First-principles data

crystal & symmetry & theory & remark & result \\
\hline
Sc2Pt3CuSi4 & #115 & DFT-r2SCAN & - & reflectivity (450 nm) 44 %; reflectivity (550 nm) 41 %; reflectivity (633 nm) 45 %; reflectivity (650 nm) 46 % \\
V6Mo5Pt & Immm & DFT-r2SCAN & metallic, and in good metals electrons carry most of the heat & Pugh's ratio B/G 2.40; longitudinal sound velocity 6.29 km s⁻¹; speed of sound (transverse waves) 3.26 km s⁻¹; Debye-averaged speed of sound 3.65 km s⁻¹; T_Debye 448 K; minimum lattice thermal conductivity κ_min 1.2 W/m·K \\
Ca2(O2)F5 & #65 & DFT-r2SCAN & - & principal EFG component Vzz at the Ca site 1.58 ×10²¹ V/m²; calcium electric field gradient (EFG) asymmetry parameter 0.66; unsigned quadrupole coupling constant (QCC) of Ca 1.56 MHz; position of the highest-frequency peak in the calcium NQR spectrum 0.318 MHz; principal EFG component Vzz at the O site -14.5 ×10²¹ V/m²; oxygen electric field gradient (EFG) asymmetry parameter 0.02 \\
MoMnCo2 & #123 & DFT-r2SCAN & - & Mo 4d PDOS at EF (states/eV/Mo atom) 1.24; Mn 3d PDOS at EF (states/eV/Mn atom) 0.42; Co 3d PDOS at EF (states/eV/Co atom) 0.36 \\
CsCoScCl6 & #5 & r2SCAN+U+rVV10 & - & unsigned quadrupole coupling constant (QCC) of Co 83.3 MHz; position of the highest-frequency peak in the cobalt NQR spectrum 17.8 MHz; principal EFG component Vzz at the Sc site -0.097 ×10²¹ V/m²; scandium electric field gradient (EFG) asymmetry parameter 0.70; unsigned quadrupole coupling constant (QCC) of Sc 0.516 MHz; position of the highest-frequency peak in the scandium NQR spectrum 0.105 MHz \\
Sc2PtCu2 & Immm & DFT-r2SCAN & - & E_form -0.61 eV/atom \\
Ra3Re2O9 & #166 & DFT-r2SCAN & - & E_form -2.42 eV/atom \\
Rb3RuF6 & #2 & DFT-r2SCAN & - & atomic volume 18.8 Å3/atom \\